Compound	Case	Functional	Remark	Co 2p3/2 binding energy shift relative to the substrate peak [eV]
bare Co(0001)	surface Co atom (bonded to H and 9 Co, and to S of the adsorbate; 0.2 Å above the adsorbate-free surface's top heavy atom) beside reacted MeSH (split into CH3S (on Co) and H (on Co)), coverage 1.19 per nm²	RPBE ΔSCF on r2SCAN+rVV10 geometries	its lab check passed, but had no case like this; other products may be lower; about the mean of a spin-split line	-0.13
Si-terminated bare CoSi2(111) surface (outermost trilayer Si-Co-Si)	surface Co atom (bonded to 7 Si, and to 2 C of the adsorbate; 0.6 Å below the adsorbate-free surface's top heavy atom) beside intact adsorbed C2H2, 0.91 nm⁻² coverage	PBEsol ΔSCF on r2SCAN+rVV10 geometries	its lab check passed, but had no case like this	-0.03